Q: What does GLLB-SC give for Sr2Ca2Sb2S [I4/mmm, No. 139] (constrained to the Sr2Ca2Bi2S lattice)?
A: The theoretical minimum direct energy gap is 2.482 eV.

Q: What does HSE06 give for SnSi4 [C2/m, No. 12]?
A: The theoretical minimum direct energy gap is 0.999 eV.

Q: What does TASK give for ZrS2 [R-3m, No. 166]?
A: The theoretical minimum direct energy gap is 2.316 eV.

Q: What does HSE06 give for Rb2LaAgI6 [P-3m1, No. 164]?
A: The theoretical minimum direct energy gap is 3.592 eV and the m_h* (harmonic average over directions) is 1.195 mₑ.

Q: What does EV93 give for Na3TeF [Pm-3m, No. 221] (+3.6% uniaxial deformation along [111])?
A: The theoretical minimum direct energy gap is 3.036 eV.

Q: What does OFR2 give for Hf2N2S [P-3m1] (at 6 GPa)?
A: The theoretical minimum direct energy gap is 2.054 eV.

Task: estimate the HSE06 result for RbKCa2Sb2 [P4mm, No. 99].
Answer: theoretical minimum direct energy gap 2.268 eV

Task: estimate the LAK result for Cd5SnS4Te2 [P3m1, No. 156].
Answer: theoretical minimum direct energy gap 0.640 eV